Calculated properties

When a neutral S-site vacancy (next to 2 Ti and 1 W) in titanium tungsten molybdenum sulfide Ti2WMoS8 [Pmm2, #25] (24-atom supercell) is calculated with rVV10, the density of states within about 0.4 eV of the Fermi energy is 0.490 states/eV per atom. We ran HISS on the (110) facet of Ag3CuAl3 intermetallic [I4mm, #107] (8.4-Å-thick slab) (remark: doubtful: the k-mesh, or the interpolation on it, may be too coarse) and found that its WF is 4.47 eV. We ran v2-sregTM on Ag6Cu intermetallic [I4/mmm, #139] and found that its density of states within about 0.4 eV of the Fermi energy is 0.273 states/eV per atom. We ran rMS-RPBEl on the neutral Cu interstitial in francium nickel chloride Fr2NiCl6 [Fm-3m, #225] (36-atom supercell) (remark: doubtful) and found that its total spin magnetic moment of the cell is 1 μB and its max. atomic spin moment m_s is 0.850 μB. We ran rVV10 on Sb2OSSe [C2/m, #12] and found that its cell volume per atom is 23.8 Å3/atom. We ran r²SCAN on Cl substituting for As in chalcopyrite MgSiAs2 [I-42d] (3.12% Cl) (remark: doubtful: the cell's symmetry or starting geometry may have kept it from a lower structure) and found that its total spin magnetic moment of the cell is 2 μB and its max. atomic spin moment m_s is 0.304 μB. When Nb at the Ta position in Ta2MoMn intermetallic [P4/mmm, #123] (1/16 substitution) is calculated with GGA-PBEsol, the density of states within about 0.4 eV of the Fermi energy is 0.639 states/eV per atom. We ran HISS on the (100) facet of AgCu6 intermetallic [Immm, #71] (6.6-Å-thick slab) and found that its WF is 4.19 eV. We ran GGA-PBEsol on neutral antisite Y on the Rh sublattice (9-fold site) in Y3Rh4In7 intermetallic [P-1, #2] (28-atom cell, chemical potentials of the pure elements) and found that its formation energy E_f is 1.71 eV. When the (110) surface of VAgAl2 [P4/mmm] (7.8 Å film) is calculated with vdW-DF-C09 (remark: doubtful: it includes the strain energy of another functional's geometry), the surface energy γ is 1.83 J m⁻². When the (110) surface of PdAg2GaF6 [P-1] (12.9 Å film) is calculated with GGA-PBEsol (remark: doubtful: the cells may differ in a second way, such as a distortion that only some of them made, so their differences needn't come from the stated change), the surface energy γ is 0.42 J m⁻². We ran MEAM (force field) on Pt5Ni4 [C2/m] and found that its compression modulus is 239 GPa. We ran GGA-PBEsol on CoPt5Cu4 intermetallic [P4/mmm, #123] (remark: without LO-TO splitting) and found that its highest phonon wavenumber at q = 0 (without LO–TO splitting) is 258 cm^-1. We ran r²SCAN on the (101) facet of RuCuAl4 intermetallic [P4/mmm, #123] (6.7-Å-thick slab) and found that its WF is 4.35 eV. We ran r²SCAN on vanadium at the Al position in chalcopyrite AlAgTe2 (1/8 substitution) and found that its substitution energy E_sub is 0.77 eV. We ran r²SCAN on a ZrGeO4(110) slab [I41/amd, #141] (7.1-Å-thick slab) and found that its calculated smallest valence-to-conduction band gap at the same k-point is 4.117 eV. When a neutral native Ga interstitial in Ga4BNP4 [Cm, #8] (30-atom supercell) is calculated with HSE06, the calculated max. energy gap near E_F is 0.730 eV and the calculated occupied-unoccupied gap is 0.000 eV. When a neutral Au vacancy in Au2Ag5Al [Pbam] (32-atom cell) is calculated with r²SCAN, the average outward displacement of the defect's nearest neighbors is -0.037 angstrom and the maximum atomic displacement in the host lattice is 0.189 angstrom. When a neutral Zn-site vacancy (site 3 of 3) in magnesium cadmium zinc oxide Mg4CdZn3O8 [Pm, #6] (32-atom cell, chemical potentials of the pure elements) is calculated with PET-OMat-S+D3(BJ) (machine-learned potential), the formation energy E_f is 5.92 eV. We ran r²SCAN on Ba at the La position (6-fold site) in lanthanum ruthenium telluride La3RuTe2 [I4/mmm, #139] (1/15 substitution) and found that its substitution energy E_sub is 0.60 eV. When Br at the Se position in magnesium mercury selenide MgHg3Se4 [P-43m, #215] (1/16 substitution) is calculated with vdW-DF3-opt2 (remark: doubtful: it includes the strain energy of another functional's geometry), the substitution energy E_sub is -0.50 eV. When the (001) facet of strontium gold phosphide SrAuP [P213, #198] (6.5-Å-thick slab) is calculated with HISS, the calculated band gap is 0.52 eV. When BeAg2SiSe4 [I-4] is calculated with GGA-PBEsol, the hole eff. mass (directional harmonic avg.) is 0.336 m_e, the shear modulus (VRH average) is 20.05 GPa, the modulus of elasticity (Hill average) is 54.61 GPa, the c11 is 91.03 GPa, the c12 is 58.50 GPa and the c13 is 55.68 GPa. When a neutral Ni vacancy (next to 4 Ga and 8 Ni) in Ni5Cu2Ga [I4/mmm] (32-atom cell) is calculated with PBEsol+DMFT, the largest paramagnetic-state d-shell local moment at long times is 0.202 μB and the maximum short-time (τ = 0) d-shell moment is 1.018 μB.